crystal & case & functional & remark & result \\
\hline
the aqueous equilibrium [Ni(H2O)6]²⁺ + C2H7NO ⇌ [Ni(C2H7NO)(H2O)4]²⁺ + 2 H2O & ligand, in any protonation state: ethanolamine & ωB97M-V/SMD//B3LYP-D4 with no outer waters & this method missed its lab check; the method's mean absolute error on like measurements is 8.1 log units & log10 of the binding constant at 25 °C 8.3; standard Gibbs energy of reaction at 25 °C -47.3 kJ/mol \\
displacement of 3 H$_{2}$O from [Ca(H$_{2}$O)$_{8}$]²⁺(aq) by SO$_{4}$²⁻(aq) to form [Ca(SO$_{4}$)(H$_{2}$O)$_{5}$](aq) & ligand, in any protonation state: sulfate & ωB97M-V/SMD//B3LYP-D4 with 12 explicit outer waters & this method missed its lab check; the method's mean absolute error on like measurements is 1.8 log units & log10 of the binding constant at 25 °C 2.1; standard Gibbs energy of reaction at 25 °C -11.8 kJ/mol \\
complexation reaction [Ru(H$_{2}$O)$_{6}$]³⁺ + C$_{4}$H$_{4}$O$_{5}$²⁻ = [Ru(C$_{4}$H$_{4}$O$_{5}$)(H$_{2}$O)$_{4}$]⁺ + 2 H$_{2}$O in water & ligand, in any protonation state: L-malate & r2SCAN-D4/SMD//B3LYP-D4 with 12 explicit outer waters & the same calculation in ωB97M-V/SMD missed its lab check; the method's mean absolute error on like measurements is 1.9 log units & log10 of the binding constant at 25 °C 14.0 \\
complexation reaction [Ru(H$_{2}$O)$_{6}$]³⁺ + C$_{4}$H$_{5}$NO$_{4}$²⁻ = [Ru(C$_{4}$H$_{5}$NO$_{4}$)(H$_{2}$O)$_{3}$]⁺ + 3 H$_{2}$O in water & ligand, in any protonation state: L-aspartate & r2SCAN-D4/SMD//B3LYP-D4 with no outer waters & the same calculation in ωB97M-V/SMD missed its lab check; the method's mean absolute error on like measurements is 8.8 log units & log10 of the binding constant at 25 °C 45.1 \\
F⁻ coordination to aqueous [BF$_{3}$(H$_{2}$O)] forming [BF$_{4}$]⁻ with loss of H$_{2}$O & - & PBE0-D3(BJ)/SMD//B3LYP-D4 with no outer waters & the same calculation in ωB97M-V/SMD missed its lab check; the method's mean absolute error on like measurements is 8.8 log units & log10 of the binding constant at 25 °C 24.7 \\
formation of [Pt(C$_{3}$H$_{4}$N$_{2}$)(OH)(H$_{2}$O)$_{2}$]⁺ from [Pt(H$_{2}$O)$_{4}$]²⁺ and C$_{3}$H$_{3}$N$_{2}$⁻ with release of H$_{2}$O in aqueous solution & ligand, in any protonation state: pyrazole & r2SCAN-D4/SMD//B3LYP-D4 with no outer waters & the same calculation in ωB97M-V/SMD missed its lab check; the method's mean absolute error on like measurements is 8.8 log units & log10 of the binding constant at 25 °C 36.8 \\
the aqueous equilibrium [Hf(H2O)8]⁴⁺ + F⁻ ⇌ [HfF(H2O)7]³⁺ + H2O & - & r2SCAN-D4/SMD//B3LYP-D4 with no outer waters & the same calculation in ωB97M-V/SMD missed its lab check; the method's mean absolute error on like measurements is 8.8 log units & log10 of the binding constant at 25 °C 29.3 \\
[PbCl(H$_{2}$O)$_{3}$]⁺(aq) + Cl⁻(aq) ⇌ [PbCl$_{2}$(H$_{2}$O)](aq) + 2 H$_{2}$O & - & ωB97M-V/SMD//B3LYP-D4 with 12 explicit outer waters & this method missed its lab check; the method's mean absolute error on like measurements is 1.8 log units & log10 of the binding constant at 25 °C -2.6; standard Gibbs energy of reaction at 25 °C 14.6 kJ/mol \\
the aqueous equilibrium [Ga(H2O)6]³⁺ + C2O4²⁻ ⇌ [Ga(C2O4)(H2O)4]⁺ + 2 H2O & ligand, in any protonation state: oxalate & DLPNO-CCSD(T)/CBS//B3LYP-D4 plus ωB97M-V/SMD solvation with no outer waters & the same calculation in ωB97M-V/SMD missed its lab check; the method's mean absolute error on like measurements is 9.5 log units & log10 of the binding constant at 25 °C 28.0 \\
displacement of 2 H$_{2}$O from [Sn(H$_{2}$O)$_{5}$]²⁺(aq) by HPO$_{4}$²⁻(aq) to form [Sn(HPO$_{4}$)(H$_{2}$O)$_{3}$](aq) & ligand, in any protonation state: phosphate & LC-ωPBE-D3(BJ)/SMD//B3LYP-D4 with no outer waters & the same calculation in ωB97M-V/SMD missed its lab check; the method's mean absolute error on like measurements is 8.8 log units & log10 of the binding constant at 25 °C 22.0 \\
anation of aqueous [CrCl(H$_{2}$O)$_{5}$]²⁺ by Cl⁻ yielding [CrCl$_{2}$(H$_{2}$O)$_{4}$]⁺ + H$_{2}$O & - & r2SCAN-D4/SMD//B3LYP-D4 with no outer waters & the same calculation in ωB97M-V/SMD missed its lab check; the method's mean absolute error on like measurements is 8.8 log units & log10 of the binding constant at 25 °C 11.2 \\
complexation equilibrium [Pb(NH$_{3}$)$_{2}$(H$_{2}$O)$_{2}$]²⁺ + NH$_{3}$ ⇄ [Pb(NH$_{3}$)$_{3}$(H$_{2}$O)$_{2}$]²⁺ in water & - & ωB97M-V/SMD//B3LYP-D4 with no outer waters & this method missed its lab check; the method's mean absolute error on like measurements is 8.1 log units & log10 of the binding constant at 25 °C 1.6; standard Gibbs energy of reaction at 25 °C -9.3 kJ/mol \\
[Ru(NO$_{3}$)$_{2}$(H$_{2}$O)$_{4}$]⁺(aq) + NO$_{3}$⁻(aq) ⇌ [Ru(NO$_{3}$)$_{3}$(H$_{2}$O)$_{3}$](aq) + H$_{2}$O & ligand, in any protonation state: nitrate & ωB97M-V/SMD//B3LYP-D4 with 12 explicit outer waters & this method missed its lab check; the method's mean absolute error on like measurements is 1.8 log units & log10 of the binding constant at 25 °C 3.6; standard Gibbs energy of reaction at 25 °C -20.5 kJ/mol \\
the aqueous equilibrium [Ce(H2O)8]³⁺ + C2H4O7P2⁴⁻ ⇌ [Ce(C2H5O7P2)(OH)(H2O)5]⁻ + 2 H2O & ligand, in any protonation state: 1-hydroxyethane-1,1-diphosphonate & ωB97M-V/SMD//B3LYP-D4 with no outer waters & this method missed its lab check; the method's mean absolute error on like measurements is 8.1 log units & log10 of the binding constant at 25 °C 27.2; standard Gibbs energy of reaction at 25 °C -155.5 kJ/mol \\
aqueous-phase conversion of [Sc(H$_{2}$O)$_{7}$]³⁺ to [Sc(H$_{2}$PO$_{4}$)(H$_{2}$O)$_{5}$]²⁺ by uptake of H$_{2}$PO$_{4}$⁻ and loss of 2 H$_{2}$O & ligand, in any protonation state: phosphate & PBE0-D3(BJ)/SMD//B3LYP-D4 with no outer waters & the same calculation in ωB97M-V/SMD missed its lab check; the method's mean absolute error on like measurements is 8.8 log units & log10 of the binding constant at 25 °C 12.9 \\
[Co(H$_{2}$O$_{2}$)(O$_{2}$)(H$_{2}$O)$_{4}$]⁺(aq) + HO$_{2}$⁻(aq) ⇌ [Co(HO$_{2}$)(H$_{2}$O$_{2}$)(O$_{2}$)(H$_{2}$O)$_{3}$](aq) + H$_{2}$O & ligand, in any protonation state: peroxide & PBE0-D3(BJ)/SMD//B3LYP-D4 with 12 explicit outer waters & the same calculation in ωB97M-V/SMD missed its lab check; the method's mean absolute error on like measurements is 2.2 log units; a ligand is largely a radical, so the oxidation state is only formal & log10 of the binding constant at 25 °C 1.3 \\
formation of [In(HO$_{2}$)(H$_{2}$O)$_{5}$]²⁺ from [In(H$_{2}$O)$_{6}$]³⁺ and HO$_{2}$⁻ in aqueous solution with release of H$_{2}$O & ligand, in any protonation state: peroxide & PBE0-D3(BJ)/SMD//B3LYP-D4 with 12 explicit outer waters & the same calculation in ωB97M-V/SMD missed its lab check; the method's mean absolute error on like measurements is 2.2 log units & log10 of the binding constant at 25 °C 7.3 \\
the aqueous equilibrium [Ru(H2O)6]²⁺ + C3H2O4²⁻ ⇌ [Ru(C3H2O4)(H2O)4] + 2 H2O & ligand, in any protonation state: malonate & ωB97M-V/C-PCM//B3LYP-D4 with no outer waters & the same calculation in ωB97M-V/SMD missed its lab check & log10 of the binding constant at 25 °C 21.4 \\
complexation reaction [In(H$_{2}$O)$_{6}$]³⁺ + C$_{4}$H$_{5}$NO$_{4}$²⁻ = [In(C$_{4}$H$_{5}$NO$_{4}$)(H$_{2}$O)$_{4}$]⁺ + 2 H$_{2}$O in water & ligand, in any protonation state: iminodiacetate & ωB97M-V/SMD//B3LYP-D4 with no outer waters & this method missed its lab check; the method's mean absolute error on like measurements is 8.1 log units & log10 of the binding constant at 25 °C 28.6; standard Gibbs energy of reaction at 25 °C -163.0 kJ/mol \\
anation of [CoF$_{2}$(H$_{2}$O)$_{4}$]⁺ by F⁻ to yield [CoF$_{3}$(H$_{2}$O)$_{3}$] and H$_{2}$O in aqueous medium & - & r2SCAN-D4/SMD//B3LYP-D4 with no outer waters & the same calculation in ωB97M-V/SMD missed its lab check; the method's mean absolute error on like measurements is 8.8 log units & log10 of the binding constant at 25 °C 16.9 \\
the aqueous equilibrium [Pt(H2O)4]²⁺ + C5H7O2⁻ ⇌ [Pt(C5H7O2)(H2O)2]⁺ + 2 H2O & ligand, in any protonation state: acetylacetonate & LC-ωPBE-D3(BJ)/SMD//B3LYP-D4 with no outer waters & the same calculation in ωB97M-V/SMD missed its lab check; the method's mean absolute error on like measurements is 8.8 log units & log10 of the binding constant at 25 °C 29.0 \\
the aqueous equilibrium [Zn(H2O)6]²⁺ + HPO4²⁻ ⇌ [Zn(HPO4)(H2O)5] + H2O & ligand, in any protonation state: phosphate & DLPNO-CCSD(T)/CBS//B3LYP-D4 plus ωB97M-V/SMD solvation with no outer waters & the same calculation in ωB97M-V/SMD missed its lab check; the method's mean absolute error on like measurements is 9.5 log units & log10 of the binding constant at 25 °C 13.4 \\
complexation reaction [In(H$_{2}$O)$_{6}$]³⁺ + C$_{7}$H$_{3}$NO$_{4}$²⁻ = [In(C$_{7}$H$_{3}$NO$_{4}$)(H$_{2}$O)$_{4}$]⁺ + 2 H$_{2}$O in water & ligand, in any protonation state: dipicolinate & r2SCAN-D4/SMD//B3LYP-D4 with no outer waters & the same calculation in ωB97M-V/SMD missed its lab check; the method's mean absolute error on like measurements is 8.8 log units & log10 of the binding constant at 25 °C 29.1 \\
aqueous equilibrium [Cu(SO4)(H2O)2]⁻ + SO4²⁻ ⇌ [Cu(SO4)2]³⁻ + 2 H2O & ligand, in any protonation state: sulfate & ωB97M-V/SMD//B3LYP-D4 with 12 explicit outer waters & this method missed its lab check; the method's mean absolute error on like measurements is 1.8 log units & log10 of the binding constant at 25 °C -3.0; standard Gibbs energy of reaction at 25 °C 17.3 kJ/mol \\
complex formation step C$_{2}$H$_{3}$N$_{3}$ + [In(H$_{2}$O)$_{6}$]³⁺ ⇌ [In(C$_{2}$H$_{3}$N$_{3}$)(H$_{2}$O)$_{5}$]³⁺ + H$_{2}$O in aqueous medium & ligand, in any protonation state: 1,2,3-triazole & ωB97M-V/SMD//B3LYP-D4 with 12 explicit outer waters plus a DLPNO-CCSD(T) correction found without them & the same calculation in ωB97M-V/SMD missed its lab check; the method's mean absolute error on like measurements is 2.3 log units & log10 of the binding constant at 25 °C 3.3 \\
formation of [Bi(NH$_{3}$)$_{3}$(H$_{2}$O)$_{3}$]³⁺ from [Bi(NH$_{3}$)$_{2}$(H$_{2}$O)$_{6}$]³⁺ and NH$_{3}$ in aqueous solution with release of 3 H$_{2}$O & - & r2SCAN-D4/SMD//B3LYP-D4 with no outer waters & the same calculation in ωB97M-V/SMD missed its lab check; the method's mean absolute error on like measurements is 8.8 log units & log10 of the binding constant at 25 °C 4.5 \\
formation of [Sr(C$_{2}$H$_{3}$O$_{2}$)(H$_{2}$O)$_{8}$]⁺ from [Sr(H$_{2}$O)$_{9}$]²⁺ and C$_{2}$H$_{3}$O$_{2}$⁻ with release of H$_{2}$O in aqueous solution & ligand, in any protonation state: acetate & ωB97M-V/SMD//B3LYP-D4 with 12 explicit outer waters & this method missed its lab check; the method's mean absolute error on like measurements is 1.8 log units & log10 of the binding constant at 25 °C 1.2; standard Gibbs energy of reaction at 25 °C -6.7 kJ/mol \\
complex formation step C$_{2}$H$_{3}$N$_{3}$ + [Bi(H$_{2}$O)$_{8}$]³⁺ ⇌ [Bi(C$_{2}$H$_{3}$N$_{3}$)(H$_{2}$O)$_{7}$]³⁺ + H$_{2}$O in aqueous medium & ligand, in any protonation state: 1,2,4-triazole & ωB97M-V/SMD//B3LYP-D4 with no outer waters & this method missed its lab check; the method's mean absolute error on like measurements is 8.1 log units & log10 of the binding constant at 25 °C -0.4; standard Gibbs energy of reaction at 25 °C 2.3 kJ/mol \\
complexation reaction [Ga(H$_{2}$O)$_{6}$]³⁺ + C$_{3}$H$_{2}$O$_{4}$²⁻ = [Ga(C$_{3}$H$_{2}$O$_{4}$)(H$_{2}$O)$_{4}$]⁺ + 2 H$_{2}$O in water & ligand, in any protonation state: malonate & ωB97M-V/SMD//B3LYP-D4 with 12 explicit outer waters plus a DLPNO-CCSD(T) correction found without them & the same calculation in ωB97M-V/SMD missed its lab check; the method's mean absolute error on like measurements is 2.3 log units & log10 of the binding constant at 25 °C 13.9 \\
the aqueous equilibrium [FeCl3(H2O)2]⁻ + Cl⁻ ⇌ [FeCl4]²⁻ + 2 H2O & - & r2SCAN-D4/SMD//B3LYP-D4 with no outer waters & the same calculation in ωB97M-V/SMD missed its lab check; the method's mean absolute error on like measurements is 8.8 log units & log10 of the binding constant at 25 °C 5.9 \\
displacement of 2 H$_{2}$O from [Hg(H$_{2}$O)$_{6}$]²⁺(aq) by C$_{2}$H$_{8}$N$_{2}$(aq) to form [Hg(C$_{2}$H$_{8}$N$_{2}$)(H$_{2}$O)$_{4}$]²⁺(aq) & ligand, in any protonation state: ethylenediamine & ωB97M-V/SMD//B3LYP-D4 with 12 explicit outer waters & this method missed its lab check; the method's mean absolute error on like measurements is 1.8 log units; a structure keeps a stray imaginary mode & log10 of the binding constant at 25 °C 13.5; standard Gibbs energy of reaction at 25 °C -76.9 kJ/mol \\
displacement of 2 H$_{2}$O from [Cd(H$_{2}$O)$_{7}$]²⁺(aq) by NH$_{2}$OH(aq) to form [Cd(NH$_{2}$OH)(H$_{2}$O)$_{5}$]²⁺(aq) & ligand, in any protonation state: hydroxylamine & ωB97M-V/SMD//B3LYP-D4 with 12 explicit outer waters plus a DLPNO-CCSD(T) correction found without them & the same calculation in ωB97M-V/SMD missed its lab check; the method's mean absolute error on like measurements is 2.3 log units & log10 of the binding constant at 25 °C 3.1 \\